Computed values

We ran r2SCAN meta-GGA on the (110) surface of CoPdNi2 in P4/mmm (3.6 Å film) and found that its surface energy σ is 2.11 J/m2.

When the (110) SrRh2SiGe surface in P4/nmm (8.5 Å film) is calculated with optB86b-vdW (remark: doubtful: it includes the strain energy of another functional's geometry), the surface energy σ is 1.29 J/m2.

We ran MACE-MPA-0 (machine-learned potential) on the (100) intermetallic Ru3Rh surface in Imm2 (5.4 Å film) and found that its surface energy σ is 2.95 J/m2.

We ran SG4 on a (10-10) slab of cobalt nickel arsenide (CoNiAs) in P-62m (20.8 Å film) (remark: doubtful: it includes the strain energy of another functional's geometry) and found that its surface energy σ is 1.75 J/m2.

Measurements on InAs (F-43m) find a surface energy of 0.43 J/m² (single crystal, (110) face, indentation). We ran PBEsol+D3(BJ) on a (001) slab of InAs (indium monoarsenide) in P42/mnm (10.8 Å film) (remark: doubtful: it includes the strain energy of another functional's geometry) and found that its surface energy σ is 0.76 J/m2.

When a (010) slab of zirconium palladium silicide (ZrPd2Si2) in Cmc21 (16.8 Å film) is calculated with DFT (PBEsol), the surface energy σ is 2.07 J/m2.

When the (010) surface of Na2PtS2 in Immm (16.5 Å film) is calculated with DFT (PBEsol), the surface energy σ is 0.47 J/m2.

When the (100) intermetallic Sr2Ag2Ga surface in C2/c (10.0 Å film) is calculated with r2SCAN meta-GGA, the surface energy σ is 0.59 J/m2.

We ran r2SCAN meta-GGA on the (110) intermetallic Fe3Co2Ni surface in P4mm (3.5 Å film) (remark: doubtful: it includes the strain energy of another functional's geometry) and found that its surface energy σ is 2.30 J/m2.

We ran HSE06 hybrid DFT on the (100) CdHgOSe surface in Pca21 (13.4 Å film) (remark: doubtful: it includes the strain energy of another functional's geometry) and found that its surface energy σ is 0.31 J/m2.

We ran HSE06 hybrid DFT on the (10-10) surface of Ca6Sn2O in P-3m1 (11.9 Å film) (remark: doubtful: it includes the strain energy of another functional's geometry) and found that its surface energy σ is 0.82 J/m2.

When the (001) surface of Rb2ZrCl2I4 in C2/m (19.2 Å film) is calculated with r2SCAN meta-GGA, the surface energy σ is 0.06 J/m2.

We ran PET-MAD-S 1.6 (machine-learned potential) on a (10-10) slab of scandium silver germanide (ScAgGe) in P-62m (13.8 Å film) and found that its surface energy σ is 1.46 J/m2.

We ran WC on the (10-10) intermetallic HfZr2Ru3 surface in P-3m1 (3.9 Å film) (remark: doubtful: it includes the strain energy of another functional's geometry) and found that its surface energy σ is 2.74 J/m2.

We ran HSE06 hybrid DFT on a (110) slab of strontium lead telluride (Sr3PbTe4) in P4/mmm (6.6 Å film) and found that its surface energy σ is 0.24 J/m2.

When the (11-20) surface of VMo2C2 in R-3m (7.4 Å film) is calculated with HSE06 hybrid DFT (remark: doubtful: it includes the strain energy of another functional's geometry), the surface energy σ is 3.12 J/m2.

When the (100) BiSb3Te6 surface in Imm2 (4.3 Å film) is calculated with r2SCAN+SOC (remark: doubtful: it includes the strain energy of another functional's geometry), the surface energy σ is 0.13 J/m2.

We ran DFT (PBEsol) on a (101) slab of samarium bismuth oxide (Sm2BiO2) in I4/mmm (11.3 Å film) and found that its surface energy σ is 0.70 J/m2.

When the (110) intermetallic MnFe3PtNi3 surface in P4mm (5.5 Å film) is calculated with DFT (PBEsol), the surface energy σ is 2.47 J/m2.

When a (100) slab of strontium hafnium sulfide (Sr2HfS4) in Pbam (14.6 Å film) is calculated with rev-vdW-DF2 (remark: doubtful: it includes the strain energy of another functional's geometry), the surface energy σ is 1.01 J/m2.

We ran BLYP on the (10-10) intermetallic Sr5Mg surface in P-62m (18.2 Å film) and found that its surface energy σ is 0.41 J/m2.

When the (11-20) intermetallic MgYNi2Ga2 surface in P-3m1 (6.2 Å film) is calculated with DFT (PBEsol), the surface energy σ is 1.51 J/m2.

When a (100) slab of dirhodium trioxide(II) (10.8 Å film) is calculated with rev-vdW-DF2 (remark: doubtful: it includes the strain energy of another functional's geometry), the surface energy σ is 1.78 J/m2.

We ran PET-MAD-S 1.6 (machine-learned potential) on a (010) slab of yttrium ruthenium germanide (Y3Ru2Ge4) in C2/m (4.3 Å film) and found that its surface energy σ is 1.53 J/m2.